Simulation summary

| compound | system | theory | remark | result |
|---|---|---|---|---|
| zinc substituting for aluminum near the interface of amorphous Al2O3 on amorphous InGaZnO4 | 0.4 Å into the amorphous Al2O3 from interface 2, at a site bonded to 4 O | TASK | one site in one model; shallow levels aren't counted | stable defect charge at E_F − E_V = 0, with E_V that of a-InGaZnO4 0.00 e; equilibrium charge state at E_F = E_C in a-InGaZnO4 -1 e |
| SiO2 on strained Si0.75Ge0.25(110) lattice-matched in plane to Si | O atom (bonded to 2 Si at 1.62 to 1.66 Å with an angle of 142°; 3.3 Å from the defect's centre; 0.9 Å into the amorphous SiO2 from the interface) at a Si dangling bond (backed by three Si, a centre of the Pb family) (charge 0; spin moment 1 μB; 0.8 Å into the Si0.75Ge0.25 from the interface) in a stack | PBEsol ΔSCF on HSE06 geometries | atoms' shifts narrowly missed their lab check; one small model of the interface; the mean of any spin-split line | XPS binding-energy shift of O 1s from the same atom's defect-free value -0.02 eV |
| amorphous W54B36N10 | melt-quenched | DFT-PBEsol | some light atoms bonded to each other; a learned potential made the glass | typical distance from N to the nearest atom of the same element 2.71 Å; typical N→B NN distance 2.79 Å; typical N→W NN distance 2.01 Å; typical distance from B to the nearest atom of the same element 1.76 Å; typical B→W NN distance 2.22 Å; typical distance from W to the nearest atom of the same element 2.69 Å |
| Si(100)-2×1 surface saturated with H–Si–Si–OH dimers, all oriented the same way within a row | N atom (in C12H31MoN4; bonded to H, 2 C and Mo; donating an H bond to O) of reacted Mo(NtBu)2(NMe2)2 (turned into C12H31MoN4 (with H from the slab, on O)), coverage 0.42 per nm² | r²SCAN+rVV10 | the surface is metastable, as it has a lower form; other products may be lower | bonded N–H distance 1.02 Å; bonded N–C distance 1.47 Å; bonded N–Mo distance 2.30 Å; H···A contact length of the donated hydrogen bond (A = O) 2.12 Å; z coordinate relative to the highest non-hydrogen atom of the slab without adsorbate 1.5 Å |
| AlH on aluminum-terminated D0₂₃-structured ZrAl3(110) | - | rev-vdW-DF2 | this method missed its lab check | formation energy from bulk Al and gaseous H2 -0.05 eV |
| hydroxylated α-Al2O3(0001), with 15.3 bridging OH per nm² | band of the torsion of CH3 bonded to Si (mixed with the skeletal bend at OH bonded to two Al; skeletal bend at Al bonded to six O; 4 modes per cell) at the reacting site before the step O-SiMe3* + Al2Me6 → O-Al2Me5* + SiMe4 (earlier: SiMe3(NMe2) binds at O-H and loses NMe2 as HNMe2), 1.4 nm² cell | r²SCAN+rVV10 | less sure, as it couples to atoms that were held | relative contribution of the named vibration to the band 47 % |
| an O vacancy near the interface of SiO2 on Si(001) | 3.1 Å into the amorphous SiO2 from interface 2, at a site bonded to 2 Si, Fermi level at the VBM of Si, against O2 molecules | DFT-r2SCAN | one site in one model; the carrier is trapped on other atoms nearby; its rebonding leaves an atom further out short of a bond; the defect moves or rebonds away from this site; not checked against measurements | defect formation energy in charge state +1 7.11 eV |
| adsorbed Al(CH2CHCH2)(C2H5)2 on Al-terminated Ni2Al3(10-11) | - | r²SCAN+rVV10//rev-vdW-DF2 | the same calculation in rev-vdW-DF2 missed its lab check | adsorption energy E_ads (negative = bound) -2.47 eV; formation energy (reference species: Al(s), CH4(g), H2(g)) 4.32 eV |